Pb3Si2C3 [Fmm2]
functional: vdW-DF2
energy of formation: 0.7 eV/atom

W5As4 [I4/m], on the lattice of W5P4
functional: AM05
density of states within about 0.2 eV of the Fermi level: 0.361 states/eV per atom

Hf4CrC2Te [P-6m2]
functional: GGA-PBEsol
density: 11.70 g/cm³
mean distance to the nearest neighbour: 2.431 Å
lattice constant a: 3.318 Å
lattice constant c: 13.66 Å
mean distance from the Cr site to its 12 nearest neighbours: 3.098 Å

C8H26Al2N4 [P-1]
functional: r²SCAN+rVV10
hole mass (harmonic mean over directions): 2.906 m_e